Mo₄TaCN₄ (P3m1, No. 156), Cr dopant on a Mo site (site 1 of 4), 25% Cr by PBEsol+SOC -> near-Fermi-level density of states (DOS, window half-width ≈ 0.4 eV) 0.505 states/eV per atom
RuSr₃O₆ (R3̄, No. 148) by DFT (r2SCAN) -> near-Fermi-level density of states (DOS, window half-width ≈ 0.4 eV) 0.364 states/eV per atom, spin polarization near the Fermi level 98.45 %, maximum site-projected spin moment 1.309 μB
Au₆Si (P4/mmm, No. 123), Cu dopant on an Au site (site 2 of 3), 1 in 24 by DFT-PBEsol -> near-Fermi-level density of states (DOS, window half-width ≈ 0.4 eV) 0.313 states/eV per atom
Al2NP (P-4m2), neutral Cu interstitial, 32-atom cell by HISS -> near-Fermi-level density of states (DOS, window half-width ≈ 0.4 eV) 0.063 states/eV per atom
Ti3ZnO (Cmcm), neutral Zn vacancy, 30-atom cell by HISS -> near-Fermi-level density of states (DOS, window half-width ≈ 0.4 eV) 0.437 states/eV per atom
Al₄Ga₃CuCa₂ (C222, No. 21) by r2SCAN+SOC -> near-Fermi-level density of states (DOS, window half-width ≈ 0.4 eV) 0.249 states/eV per atom
Cu₃La₂Ge (Fmmm, No. 69) by DFT (r2SCAN) -> near-Fermi-level density of states (DOS, window half-width ≈ 0.4 eV) 0.614 states/eV per atom
InPd (C2/m, No. 12), neutral In vacancy defect (next to 5 In and 6 Pd), 30-atom cell by DFT-PBEsol -> near-Fermi-level density of states (DOS, window half-width ≈ 0.4 eV) 0.397 states/eV per atom
Al₄CoRhRu₂ (R3̄m, No. 166) by SG4 -> near-Fermi-level density of states (DOS, window half-width ≈ 0.4 eV) 0.550 states/eV per atom
In₄Pt₃ (R3̄m, No. 166) by DFT (r2SCAN) -> near-Fermi-level density of states (DOS, window half-width ≈ 0.4 eV) 0.396 states/eV per atom
GaCo₅Mn₄ (P4/mmm, No. 123), Fe dopant on a Co site (next to 6 Co and 8 Mn), 1 in 20 by DFT (r2SCAN) (remark: doubtful) -> near-Fermi-level density of states (DOS, window half-width ≈ 0.4 eV) 0.727 states/eV per atom, spin polarization near the Fermi level 43.24 %, total spin moment per cell 66.9 μB, maximum site-projected spin moment 3.187 μB
Sc3RuCoGa4 (P3) by hybrid DFT (HSE06) -> near-Fermi-level density of states (DOS, window half-width ≈ 0.4 eV) 0.395 states/eV per atom
Ni₆Ge₂Si (P6̄2m, No. 189) by WC -> near-Fermi-level density of states (DOS, window half-width ≈ 0.4 eV) 0.458 states/eV per atom
Pd₂GeSi (P4mm, No. 99), Ag dopant on a Pd site (10-fold site), 1 in 16 by r2SCAN+D3(BJ) -> near-Fermi-level density of states (DOS, window half-width ≈ 0.4 eV) 0.295 states/eV per atom
Nb₂Ti₂C₃ (P1̄, No. 2), neutral antisite Nb on the Ti sublattice, 28-atom cell by DFT (r2SCAN) -> near-Fermi-level density of states (DOS, window half-width ≈ 0.4 eV) 0.369 states/eV per atom
InRh₂VNb (I4mm, No. 107) by HISS (remark: doubtful: the average over energy may be far from the value at the Fermi level itself, and can even change the other way) -> near-Fermi-level density of states (DOS, window half-width ≈ 0.4 eV) 0.409 states/eV per atom
Ru₁₂W (Im3̄, No. 204) by HISS -> near-Fermi-level density of states (DOS, window half-width ≈ 0.4 eV) 0.846 states/eV per atom
Ta4Al5 (I4/mmm), neutral Al vacancy (next to 8 Al and 4 Ta), 27-atom cell by hybrid DFT (HSE06) -> near-Fermi-level density of states (DOS, window half-width ≈ 0.4 eV) 0.322 states/eV per atom
KNa2NiO2 (I4/mmm), Sn substituting for Ni, 1 in 5 by DFT (r2SCAN) (remark: doubtful: the cells may be in different spin or electronic states, so their differences needn't come from the stated change) -> near-Fermi-level density of states (DOS, window half-width ≈ 0.4 eV) 0.093 states/eV per atom, spin polarization near the Fermi level -91.47 %, maximum site-projected spin moment 0.865 μB
SnGa₇Ba₂ (C222, No. 21) by DFT (r2SCAN) -> near-Fermi-level density of states (DOS, window half-width ≈ 0.4 eV) 0.261 states/eV per atom
Ni₄FeMn₅ (P4/m, No. 83), neutral antisite Mn on the Ni sublattice, 30-atom cell by DFT-PBEsol (remark: doubtful) -> near-Fermi-level density of states (DOS, window half-width ≈ 0.4 eV) 0.991 states/eV per atom, spin polarization near the Fermi level -5.09 %, total spin moment per cell 58.4 μB, maximum site-projected spin moment 3.416 μB
PtY₂Si₃ (P6/mmm, No. 191), Co dopant on a Pt site, 1 in 4 by TM -> near-Fermi-level density of states (DOS, window half-width ≈ 0.4 eV) 0.369 states/eV per atom
Co₉Ir (P6̄m2, No. 187), Pd dopant on a Co site (site 1 of 5), 11.1% Pd by optB88-vdW -> near-Fermi-level density of states (DOS, window half-width ≈ 0.4 eV) 1.103 states/eV per atom, spin polarization near the Fermi level -30.95 %, total spin moment per cell 12.87 μB, maximum site-projected spin moment 1.691 μB
NiNbGe (I4/mmm, No. 139), Ga dopant on a Ge site, 1 in 10 by DFT (r2SCAN) -> near-Fermi-level density of states (DOS, window half-width ≈ 0.4 eV) 0.623 states/eV per atom